Calculated properties

boron nitride (BN) in #216, Mg_B-Si_B complex, ground-state structure at each charge state q by HSE06 (remark: a charge isn't stable at this strain; not checked against measurements) => ε(+1/0) − E_VBM at +2% (001) biaxial strain, lowest-energy orientation -0.059 eV